{"formula": "Sr2RhPd3In4", "sg": "P-4m2", "xc": "r²SCAN", "closest Pd–In contact distance [Å]": 2.66, "closest Rh–In contact distance [Å]": 2.66, "closest Sr–Rh contact distance [Å]": 3.47}
{"formula": "KBe2PH2", "sg": "Cmcm, orthorhombic", "xc": "r²SCAN", "closest Be–H contact distance [Å]": 1.51, "closest Be–P contact distance [Å]": 2.16, "closest K–H contact distance [Å]": 3.03}
{"formula": "Li4RhSiO6", "sg": "C2, monoclinic", "xc": "r²SCAN", "closest Si–O contact distance [Å]": 1.79, "closest Rh–O contact distance [Å]": 1.95, "closest Li–O contact distance [Å]": 2.01}
{"formula": "Y3Rh8Sn", "sg": "R3m, rhombohedral", "xc": "r²SCAN", "nearest-neighbour Rh–Rh distance [Å]": 2.62, "closest Y–Rh contact distance [Å]": 3.02, "closest Rh–Sn contact distance [Å]": 3.03}
{"formula": "BaPtAsO6", "sg": "P312, trigonal", "xc": "r²SCAN", "closest As–O contact distance [Å]": 1.85, "closest Pt–O contact distance [Å]": 1.98, "closest Ba–O contact distance [Å]": 2.68}
{"formula": "Eu2Zn(BO3)2", "sg": "C2/m, monoclinic", "xc": "r²SCAN", "closest B–O contact distance [Å]": 1.37, "closest Zn–O contact distance [Å]": 2.06, "closest Eu–O contact distance [Å]": 2.58}
{"formula": "TaCo4Rh", "sg": "F-43m, cubic", "xc": "r²SCAN", "nearest-neighbour Co–Co distance [Å]": 2.35, "closest Co–Rh contact distance [Å]": 2.76, "closest Ta–Co contact distance [Å]": 2.76}
{"formula": "IrAgZn2", "sg": "P4/mmm", "xc": "r²SCAN", "closest Ag–Zn contact distance [Å]": 2.65, "closest Ir–Zn contact distance [Å]": 2.65}
{"formula": "TbPtSn", "sg": "P-62m, hexagonal", "xc": "r²SCAN", "closest Pt–Sn contact distance [Å]": 2.79, "closest Tb–Pt contact distance [Å]": 3.03}
{"formula": "Ca4Cu2Zn3", "sg": "C2/m, monoclinic", "xc": "r²SCAN", "closest Cu–Zn contact distance [Å]": 2.49, "closest Ca–Cu contact distance [Å]": 2.93}
{"formula": "Hf2Ti4In2C", "sg": "Immm, orthorhombic", "xc": "r²SCAN", "closest Ti–C contact distance [Å]": 2.11, "closest Hf–C contact distance [Å]": 2.26, "closest Ti–In contact distance [Å]": 3.00}
{"formula": "Hf2IrAl3", "sg": "P63/mmc, hexagonal", "xc": "r²SCAN", "closest Ir–Al contact distance [Å]": 2.59, "closest Hf–Al contact distance [Å]": 3.02}